Simulation summary

Hf2ZnSb3 (hafnium zinc antimonide) (P-4m2) by r2SCAN → bare intraband plasma frequency ħω_p 3.96 eV, minimum unscreened ħω_p over polarizations 2.58 eV, first (lowest) plasmon energy 16.97 eV, solar absorptance at zero transmittance 49 %, luminous transmittance of a 10 nm thick film 32 %, hyperbolic bandwidth 0.00 eV
perovskite RuPbO3 (Pnma) by HSE06 → theoretical band gap in one spin channel 1.30 eV
C10H18Cl3EuN2O5 (P-1) by r²SCAN+rVV10 → E_hull 137 meV atom⁻¹, cohesion energy 4.49 eV atom⁻¹, mass per unit volume 2.03 g cm⁻³
intermetallic Y2ScSn2 (P4/mbm) by r2SCAN → Vzz(Sn) 14.8 ×10²¹ V/m², EFG asymmetry (Sn) 0.01